DFT results

SiZr (Cmcm), C<sub>i</sub>–V<sub>Zr</sub> center by PBEsol + defect scattering theory (remark: not checked against measurements) => orientationally averaged specific residual resistivity (dilute limit) 78.5 μΩ cm per at.%
Ir(111) slab with a p(2×2) array of O adatoms in threefold fcc positions (¼ monolayer), C atom (bonded to 3 H and N; C-N 1.45 Å; one of 4 alike) of intact adsorbed ZrCp(NMe2)3, coverage 0.98 × 10¹⁴ cm⁻² by r²SCAN ΔSCF on r²SCAN+rVV10 geometries (remark: not checked against measurements; the hole is probably overscreened in this small cell; a charge-transfer final state, so the main line may lie higher) => C 1s BE shift (adsorbate-free surface WF added, ref. C bonded to 3 H and N in ZrCp(NMe2)3 gas) 0.19 eV